compound & space group & method & calculated energy gap [eV] \\
\hline
Li2N2Sn & P-3m1 & r2SCAN+rVV10 & 2.57 \\
AuHfNi4 & F-43m & PBEsol & 0.00 \\
AlCdSSb & Cc & G0W0 with spin-orbit coupling & 1.80 \\
Al2Ca3O6 & I4/mmm & HSE06 & 4.25 \\